First-principles data

A surface Cu atom (bonded to H and 7 Cu; 0.1 Å above the adsorbate-free surface's top heavy atom; one of 2 alike) beside the adsorbed product of the step NH3 → NH2* + H* (NH3 dissociates at a bond to H) on bare Cu(110) (coverage 0.93 per nm²) was studied in PBEsol ΔSCF on r2SCAN+rVV10 geometries (remark: the product may have lower forms), where its Cu 2p3/2 core-level binding energy (CLBE, Fermi-level reference, aligned to one measured peak) equals 932.59 eV and its Cu 2p3/2 chemical shift referenced to the substrate's own Cu 2p3/2 line equals -0.22 eV.